{"compound": "Li4Zn2GaVS8", "space_group": "C2", "method": "r²SCAN+rVV10", "calculated density [g/cc]": 2.79, "energy above the convex hull of competing phases [meV per atom]": 47, "cohesion energy [eV atom⁻¹]": 3.77}
{"compound": "Co4IrPt4", "space_group": "I4/mmm", "method": "r2SCAN", "formation enthalpy [eV atom⁻¹]": -0.1}
{"compound": "Hf2N2Te", "space_group": "P42/mmc", "method": "r2SCAN", "calculated density [g/cc]": 8.89, "energy above the convex hull of competing phases [meV per atom]": 30, "cohesion energy [eV atom⁻¹]": 6.54}
{"compound": "Ag5CuV2O8 (12-1) surface", "space_group": "P1", "method": "r2SCAN", "remark": "may be polar", "surface energy per unit area [J m-2]": 0.7}
{"compound": "K3Al2F9", "space_group": "P6_3/m", "method": "r²SCAN+rVV10", "volume per atom [Å³/atom]": 19}
{"compound": "HfSn2O6 (100) surface", "space_group": "Pmma", "method": "r2SCAN", "surface energy per unit area [J m-2]": 1.2}
{"compound": "CaBiO2Cl (100) surface", "space_group": "P2_1/m", "method": "r²SCAN+rVV10", "surface energy per unit area [J m-2]": 0.5}
{"compound": "Li3Ag2AuGa4Al2O12", "space_group": "C2/m", "method": "r2SCAN", "volume per atom [Å³/atom]": 10}
{"compound": "Sr2TiSiO6", "space_group": "Fm-3m", "method": "r2SCAN", "calculated density [g/cc]": 5.35, "energy above the convex hull of competing phases [meV per atom]": 85, "cohesion energy [eV atom⁻¹]": 6.28}
{"compound": "Ba4La2Fe3GaO12F2", "space_group": "P4mm", "method": "r²SCAN+U", "crystal elongation from the Wulff construction": 1, "Wulff area fraction of the main facet family [%]": 59}
{"compound": "Cd2SF2", "space_group": "P42/nmc", "method": "r²SCAN+rVV10", "formation enthalpy [eV atom⁻¹]": -1.8}
{"compound": "Tl2Pb2Te3", "space_group": "R-3m", "method": "r²SCAN+rVV10", "remark": "without spin-orbit coupling", "calculated band gap E_g [eV]": 0.7}
{"compound": "Cr3Ti2WO16", "space_group": "P-1", "method": "r²SCAN+rVV10", "volume per atom [Å³/atom]": 13}
{"compound": "Hf3O", "space_group": "Cmmm", "method": "r2SCAN", "net spin moment [μ_B/atom]": 0.0}
{"compound": "KBa2BiI2", "space_group": "R-3m", "method": "r²SCAN+rVV10", "formation enthalpy [eV atom⁻¹]": -1.6}
{"compound": "La4Si2AsO8Cl", "space_group": "P2_1/m", "method": "r²SCAN+rVV10", "calculated density [g/cc]": 5.53, "energy above the convex hull of competing phases [meV per atom]": 23, "cohesion energy [eV atom⁻¹]": 6.68}
{"compound": "lithium iron dioxide", "space_group": "P6_3mc", "system": "ion: Li, by: vacancy, directions: 1", "method": "HSE06 (on a learned potential's structures, which DFT didn't relax again where its forces were small, with any size correction from that potential's own relaxations, and in HSE06's lattice)", "V_Li hopping barrier E_mig for the easiest percolating pathway at the HSE06 level [eV]": 0.20}
{"compound": "LiFeAs2O7", "space_group": "C2", "system": "neutral oxygen vacancy (V_O)", "method": "r²SCAN+U", "change in net spin moment caused by a single vacancy [Bohr magnetons]": 0.00}
{"compound": "Cu2CdGe5S12", "space_group": "I-4", "method": "r2SCAN", "calculated density [g/cc]": 3.76, "energy above the convex hull of competing phases [meV per atom]": 29, "cohesion energy [eV atom⁻¹]": 3.59}
{"compound": "2H-TaSe2", "space_group": "P63/mmc", "method": "r²SCAN+D4", "calculated density [g/cc]": 8.29, "energy above the convex hull of competing phases [meV per atom]": -72, "electronic DOS g(E_F) [per eV per atom]": 0.44, "observed": "density 8.66 g/cm³ (2H)"}
{"compound": "Y3HfN4", "space_group": "Cmmm", "method": "r2SCAN", "K_0 [GPa]": 196}
{"compound": "iron(III) oxyfluoride", "space_group": "Pbam", "method": "r²SCAN+U", "G [GPa]": 67, "elastic modulus (E) [GPa]": 173}
{"compound": "zinc dihydride", "space_group": "I-42d", "method": "r2SCAN", "calculated density [g/cc]": 3.12, "energy above the convex hull of competing phases [meV per atom]": 65, "cohesion energy [eV atom⁻¹]": 1.98}
{"compound": "Al2TeO6", "space_group": "P4_2/mnm", "system": "neutral oxygen vacancy (V_O), at the O-rich extreme", "method": "r2SCAN", "defect formation enthalpy ΔH_f [eV]": 3.5}